With PBEsol, we obtain for Mo₄NbRu₂Ti (R3̄m) a lowest optical phonon frequency at Γ (imaginary shown as negative) of 98.53 1/cm. Calculations on Al₂C₂La (P3̄m1) with MACE-MPA-0 (machine-learned potential) yield a lowest optical phonon frequency at Γ (imaginary shown as negative) of 119.9 1/cm. With SevenNet-0 (machine-learned potential), we obtain for CuGa₂Ni₃Zr₂ (P3m1) a lowest optical phonon frequency at Γ (imaginary shown as negative) of 78.62 1/cm. With PBEsol, we obtain for CdSn3Te4 (P4/mmm) a lowest optical phonon frequency at Γ (imaginary shown as negative) of 20.52 1/cm.